When the band of the rock of CH3 bonded to N (mixed with the rock of CH3 bonded to C; the lower in wavenumber of 2 such; 5 modes per cell) at the reacting site after the step Si-H* + Hf(NEtMe)4 → Si-Hf(NEtMe)3* + HNEtMe on H-terminated Si(100)-(2×1) (one H per dimer atom) (1.2 nm² cell) is calculated with GGA-PBEsol (remark: not checked against measurements; the product may have lower forms), the IR band intensity per simulation cell (electric field along the surface normal) is 5.0 km/mol. When the band of the antisymmetric Mo-Cl stretch of Cl bonded to Mo (one mode per cell) at the reacting site after the step O-MoCl4* + H2O + H2O → O-MoCl3(OH)* + HCl + H2O (earlier: MoCl5 binds at O-H and loses Cl as HCl) on (101) surface of α-cristobalite SiO2 with 4.9 Q³ silanols/nm² (1.6 nm² cell) is calculated with rev-vdW-DF2 (remark: not checked against measurements; the product may have lower forms; less sure, as it couples to atoms that were held), the IR band intensity per simulation cell (electric field along the surface normal) is 0.6 km/mol.